Calculations on the V_O–Si_Y center in cubic Y2O3 (charge -3, C1 symmetry, local vibrational mode: the only one, mainly a stretch of O-Si) with DFT (r2SCAN) (remark: its lab check passed, but had no case like this) yield a harmonic wavenumber of 714 cm-1, a harmonic wavenumber (³⁰Si in place of ²⁸Si at the defect's Si) of 710 cm-1 and a harmonic wavenumber (¹⁸O in place of ¹⁶O at an O 1.77 Å from the defect's Si) of 687 cm-1.
Calculations on the V_Ga–Al_Ga center in α-GaN (charge -2, C1 symmetry, local vibrational mode: the 2nd highest of 5 found about its light atoms, mostly of atoms other than the defect's Al) with HSE06 at r2SCAN's lattice (remark: may lie within the host's longitudinal optical band) yield a harmonic wavenumber of 761 cm-1.
Calculations on the band of the Si-O stretch of OH bonded to Hf and Si (one mode per cell) at the reacting site after the step O-HfCl3* + tBuOH → O-HfCl2(OtBu)* + HCl (earlier: HfCl4 binds at O-H and loses Cl as HCl) on (101) surface of α-cristobalite SiO2 with 4.9 Q³ silanols/nm² (1.6 nm² supercell) with r2SCAN+rVV10 (remark: such values missed their lab check in r2SCAN+rVV10; the product may have lower forms) yield a harmonic wavenumber of 836 cm-1 and a harmonic wavenumber with D in place of H of 851 cm-1.
With RPBE at r2SCAN's lattice, we obtain for Be on Ga's site next to a vacancy of As in zinc-blende GaAs [F-43m] (charge +2, C3v symmetry, local vibrational mode: the 2nd highest of 2) a harmonic wavenumber (64-site cell, one k-point) of 295 cm-1.
Calculations on the band of the O-H stretch of OH bonded to Ga (one mode per cell) at the reacting site before the step O-SiH2(NEt2)* + H2O → O-SiH2(OH)* + HNEt2 (earlier: SiH2(NEt2)2 binds at O-H and loses NEt2 as HNEt2) on amorphous InGaZnO4 with 6.9 OH per nm² (1.2 nm² cell) with r2SCAN+rVV10 (remark: such values missed their lab check in r2SCAN+rVV10; one small patch, and a learned potential made the glass) yield a harmonic wavenumber of 3796 cm-1, an anharmonic wavenumber (Morse estimate) of 3610 cm-1 and a harmonic wavenumber with D in place of H of 2763 cm-1.
Calculations on the band of the Pt-C stretch of CH3 bonded to Pt (one mode per cell) at the reacting site after the step Pt(MeCp)Me3 → Pt(MeCp)Me2* + Me* on Ru(0001), with a quarter layer of O in hcp hollows (2×2) (1.0 nm² supercell) with DFT (PBEsol) (remark: such values missed their lab check in r2SCAN+rVV10; the product may have lower forms) yield a harmonic wavenumber of 527 cm-1.
With r2SCAN+rVV10, we obtain for the band of the rock of NH2 bonded to Al (mixed with the wag of NH2 bonded to Al and Hf; the higher in wavenumber of 2 such; 2 modes per cell) at the reacting site before the step N-H* + N-Hf(NH2)3* → (N)2Hf(NH2)2* + NH3 (earlier: HfCl4 binds at N-H and loses Cl as HCl, then NH3 replaces the grafted group's Cl with NH2, releasing HCl (three times)) on AlN(10-10) passivated with one NH2 group on every outermost Al and one H atom on every outermost N (0.9 nm² supercell) a harmonic wavenumber (intensity-weighted mean) of 793 cm-1 and a harmonic wavenumber with D in place of H of 605 cm-1.
With DFT (PBEsol), we obtain for the band of the Hf-O stretch of O bonded to Hf and three Mg (mixed with the Mg-O stretch of O bonded to Hf and three Mg; skeletal bend at Mg bonded to six O; one mode per cell) at the reacting site after the step O-H* + HfCl4 → O-HfCl3* + HCl on hydroxylated MgO(111), bridging OH density 13.1/nm² (0.9 nm² supercell) (remark: such values missed their lab check in r2SCAN+rVV10; the product may have lower forms) a harmonic wavenumber of 705 cm-1.